Simulation summary

compound	case	method	remark	result
amorphous ternary oxide containing indium and zinc in a mole ratio of 1 to 2	O atom (bonded to 2 In and 2 Zn at 1.93 to 2.23 Å) (the higher in coupling of 2 such), defect-free, quenched sample 7	r2SCAN with semicore states	such values missed their lab check; a learned potential made the glass; the sign means little, as η is near 1	electric quadrupole coupling constant C_Q of the O-17 nucleus 3.06 MHz
reaction of adsorbed SiH₄ with adsorbed bromine to form adsorbed SiH₃ and adsorbed HBr on Mo/Si-terminated tetragonal MoSi₂(110)	-	rev-vdW-DF2	this method missed its lab check; the top lies below the separated reactants or products	ETS − EIS, with the reactants adsorbed separately as the initial state 1.23 eV
gaseous La(NMe2)2(OH)⁻	doublet, anion of: bis(dimethylamido)(hydroxo)lanthanum	ωB97X-D3(BJ)	-	energy of zero-point vibrations 4.671 eV
the aqueous cleavage of the Si-N bond of Si(NHSiH3)2(NH2)-NH2 (a cluster model of silicon nitride) by H2F3⁻	3 further explicit waters, etchant at 1 mol/L, a second alternative to the lowest path found, associative path	ωB97M-V/C-PCM//B3LYP-D4	this method missed its lab check; ωB97M-V's Si-N barriers are far below those from measured etch rates	Δ‡G at 25 °C (greatest increase from the reactants or any preceding local minimum) 37.3 kJ mol⁻¹